First-principles data

compound  case  functional  remark  result
Cu(111) (clean surface)  intact adsorbed GaMe, coverage 1.14 per nm²  r²SCAN on r²SCAN+rVV10 geometries  -  work function after adsorption 4.33 eV
gaseous MoO2Br2⁻  doublet, anion of: dibromodioxomolybdenum  ωB97X-D3(BJ)  -  Hirshfeld partial charge on molybdenum 0.61 e; q_Hirshfeld per O atom -0.45 e; q_Hirshfeld per Br atom -0.36 e; Hirshfeld spin population on the Mo atom 0.78; Hirshfeld spin population on each O atom 0.03; Hirshfeld spin population on each Br atom 0.08
hydroxylated monoclinic ZrO2 (-111) surface with a bridging OH density of 4.5 nm⁻²  reaction [C4H8O]H* + HfCl4 → [C4H8O]HfCl3* + HCl at a full inhibitor layer of butanal (bound by butanal + H* → C4H9O*; 3.0 per nm²), 1.33 nm² cell, gas at 10 Pa  transition-state theory on HSE06-D3(BJ)//r²SCAN+rVV10  not checked against measurements; an unconfirmed saddle; with estimated vibrations  Arrhenius activation energy of the surface reaction starting from the adsorbed state at 250 °C 0.31 eV; lg(k/s⁻¹) for the reaction starting from the adsorbed state, 250 °C 10.1; log10 of the reactive sticking probability at 250 °C 0.0
surface reaction (CH3)2NNH2_ads → CH3N(CH2)NH2_ads + H_ads on single-crystal Ir(111)  -  optB88-vdW//rev-vdW-DF2  the same calculation in rev-vdW-DF2 missed its lab check  activation energy (E_a) relative to the adsorbed reactant state 0.80 eV; transition-state energy relative to the gas-phase reactant -1.03 eV